DFT results

CeIrSi3 (I4mm) was studied in DFT (r2SCAN), where its mass density equals 7.84 g cm⁻³, its energy above the lowest-energy combination of other phases equals -59 meV/atom, its cohesive energy Ec equals 5.91 eV atom⁻¹ and its electronic density of states at the Fermi level N(EF) equals 0.33 per eV per atom. AlVO3 (R-3) was studied in r²SCAN+rVV10, where its mass density equals 4.56 g cm⁻³, its energy above the lowest-energy combination of other phases equals 32 meV/atom and its cohesive energy Ec equals 6.44 eV atom⁻¹. Within r²SCAN+rVV10, P4S6 (tetraphosphorus hexasulfide) (P2_1/m) is found to have a mass density of 2.24 g cm⁻³, an energy above the lowest-energy combination of other phases of 49 meV/atom and a cohesive energy Ec of 3.42 eV atom⁻¹. CuMg2GaS4 (Pmn2_1) was studied in r²SCAN+rVV10, where its mass density equals 3.15 g cm⁻³, its energy above the lowest-energy combination of other phases equals 51 meV/atom and its cohesive energy Ec equals 4.04 eV atom⁻¹. Within DFT (LDA), TiNb3C4 (Cmmm) is found to have a mass density of 7.36 g cm⁻³, an energy above the lowest-energy combination of other phases of 1 meV/atom and an electronic density of states at the Fermi level N(EF) of 0.37 per eV per atom. Pd3TlH (Pm-3m) was studied in DFT (r2SCAN), where its mass density equals 12.69 g cm⁻³, its energy above the lowest-energy combination of other phases equals -36 meV/atom, its cohesive energy Ec equals 3.62 eV atom⁻¹ and its electronic density of states at the Fermi level N(EF) equals 0.08 per eV per atom. Within r²SCAN+rVV10, In15WSe16S8 (Cm) is found to have a mass density of 4.35 g cm⁻³ and a cohesive energy Ec of 3.44 eV atom⁻¹. Within DFT (r2SCAN), BaSrSiS4 (Pnma) is found to have a mass density of 3.61 g cm⁻³, an energy above the lowest-energy combination of other phases of 27 meV/atom and a cohesive energy Ec of 4.75 eV atom⁻¹. NaNi3H6 (C2/m) was studied in DFT (r2SCAN), where its mass density equals 3.73 g cm⁻³, its energy above the lowest-energy combination of other phases equals -3 meV/atom, its cohesive energy Ec equals 3.03 eV atom⁻¹ and its electronic density of states at the Fermi level N(EF) equals 0.21 per eV per atom. Within B3LYP, Ca7Zn24GeO32 (P1) is found to have a mass density of 4.70 g cm⁻³ and an energy above the lowest-energy combination of other phases of 97 meV/atom. Within DFT (r2SCAN), CuZnAuSiTeSe2S (P21) is found to have a mass density of 5.95 g cm⁻³, an energy above the lowest-energy combination of other phases of 135 meV/atom and a cohesive energy Ec of 3.31 eV atom⁻¹. Within r²SCAN+rVV10, Ba2ZnO3 (C2/c) is found to have a mass density of 6.25 g cm⁻³, an energy above the lowest-energy combination of other phases of -37 meV/atom and a cohesive energy Ec of 4.95 eV atom⁻¹. NiIn2 (I4/mmm) was studied in DFT (r2SCAN), where its mass density equals 8.20 g cm⁻³, its energy above the lowest-energy combination of other phases equals 2 meV/atom, its cohesive energy Ec equals 3.34 eV atom⁻¹ and its electronic density of states at the Fermi level N(EF) equals 0.41 per eV per atom. Within r²SCAN+rVV10, LuCoC2 (Amm2) is found to have a mass density of 9.59 g cm⁻³, an energy above the lowest-energy combination of other phases of -56 meV/atom, a cohesive energy Ec of 6.65 eV atom⁻¹ and an electronic density of states at the Fermi level N(EF) of 0.38 per eV per atom. Mg3FeO4 (C2/m) was studied in r²SCAN+U, where its mass density equals 4.19 g cm⁻³ and its energy above the lowest-energy combination of other phases equals 12 meV/atom. TiGeO4 (Cmmm) was studied in DFT (r2SCAN), where its mass density equals 5.17 g cm⁻³, its energy above the lowest-energy combination of other phases equals 15 meV/atom and its cohesive energy Ec equals 5.88 eV atom⁻¹. Within DFT (r2SCAN), MgAg4In (C2/m) is found to have a mass density of 8.68 g cm⁻³, an energy above the lowest-energy combination of other phases of 5 meV/atom, a cohesive energy Ec of 2.70 eV atom⁻¹ and an electronic density of states at the Fermi level N(EF) of 0.25 per eV per atom. Within r²SCAN+rVV10, NiIrCl6 (C2) is found to have a mass density of 4.46 g cm⁻³, an energy above the lowest-energy combination of other phases of -25 meV/atom and a cohesive energy Ec of 3.41 eV atom⁻¹. Within r²SCAN+U, MnAs2O6 (P-31m) is found to have a mass density of 5.29 g cm⁻³ and an energy above the lowest-energy combination of other phases of -57 meV/atom. ZrNb2B4 (Immm) was studied in DFT (r2SCAN), where its mass density equals 6.96 g cm⁻³, its energy above the lowest-energy combination of other phases equals 24 meV/atom, its cohesive energy Ec equals 7.11 eV atom⁻¹ and its electronic density of states at the Fermi level N(EF) equals 0.15 per eV per atom. Within DFT (r2SCAN), CaCu3Mn2Ru2O12 (Pn-3) is found to have a mass density of 6.22 g cm⁻³, an energy above the lowest-energy combination of other phases of 14 meV/atom, a cohesive energy Ec of 4.89 eV atom⁻¹ and an electronic density of states at the Fermi level N(EF) of 0.22 per eV per atom. Within r²SCAN+U, BaMn2V2O8 (I4_1/acd) is found to have a mass density of 4.60 g cm⁻³ and an energy above the lowest-energy combination of other phases of -27 meV/atom. Within r²SCAN+U, SrLaFeSnO6 (Pc) is found to have a mass density of 6.45 g cm⁻³ and an energy above the lowest-energy combination of other phases of 24 meV/atom. Within DFT (r2SCAN), La3RuGe3 (C2/m) is found to have a mass density of 7.07 g cm⁻³, an energy above the lowest-energy combination of other phases of 55 meV/atom, a cohesive energy Ec of 5.08 eV atom⁻¹ and an electronic density of states at the Fermi level N(EF) of 0.45 per eV per atom.